Simulation summary

crystal & space group & system & theory & remark & result \\
\hline
ScHf2Pt2 & P4/mbm, no. 127 & neutral scandium vacancy, supercell of 30 atoms & r²SCAN & - & mean outward relaxation of the nearest neighbours around the defect 0.045 Å; maximum atomic displacement in the host lattice 0.122 Å \\
ZrNbSn2S8 & Pm, no. 6 & tin-site aluminum (site 2 of 2), 1 of 8 replaced & HSE03 & - & DOS near E_F (about ±0.4 eV) 0.169 states/eV per atom \\
Rh2Ni2AsP & P4mm, no. 99 & rhodium-site iridium (next to 1 P), 1 of 8 replaced & rVV10 & - & DOS near E_F (about ±0.4 eV) 0.295 states/eV per atom \\
MgLaNi2P2(11-20) & P-3m1, no. 164 & thickness t = 4.0 Å & HSE & - & calculated bandgap 0.0 eV \\
Au5Cu6Zn(001) & Immm, no. 71 & thickness t = 17.7 Å & r²SCAN & - & nearest-neighbor distance averaged over all atoms 2.633 Å; geometric slab thickness excluding atomic radii 15.86 Å; separation of the closest pair of atoms 2.572 Å \\
RbTe & Pbam & Sr substituting for Rb, 1 in 16 & DFT-LDA & doubtful: the cells may be in different spin or electronic states, so their differences needn't come from the stated change & calculated largest E_g near the Fermi energy 0.401 eV \\
HfSnPtSe6 & Cm, no. 8 & - & DFT-LDA & - & hole conductivity effective mass (directional harmonic mean) 0.407 mₑ \\
MgIn8 & - & slab cut parallel to the (001) plane, slab thickness of about 10 Å & GAM & - & calculated bandgap 0.0 eV \\
W2ReMo2S6Se4 & Cm, no. 8 & - & DFT-LDA & - & DOS near E_F (about ±0.4 eV) 0.363 states/eV per atom \\
InAl2BN4 & P-42m, no. 111 & neutral indium vacancy, supercell of 32 atoms & PBEsol+SOC & - & net spin magnetization integrated over the cell 2.999 μ_B; maximum local spin moment 0.437 μ_B; maximum absolute site-resolved orbital moment m_orb 0.000 μ_B \\
trirutile-type MgBi2O6(001) & - & thickness t = 9.8 Å & DFT-LDA & - & E_vac − E_CBM 6.7 eV \\
Cs2SrMgBi2 & P-4m2, no. 115 & neutral cesium antisite on the strontium site, supercell of 24 atoms & r²SCAN & - & net spin magnetization integrated over the cell 1 μ_B; maximum local spin moment 0.151 μ_B \\